Computed values

According to DFT (PBEsol), monoclinic Rb2ScSbTe4 (P2/m, no. 10) has an elastic Debye temperature of 189.1 K. According to SevenNet-0 (machine-learned potential), orthorhombic In2BiSe4 (Imma, no. 74) has an elastic Debye temperature of 124.0 K.